r2SCAN run on 15R-ZnS finished: ΔE relative to P63mc (form 1) = 0.28 meV/atom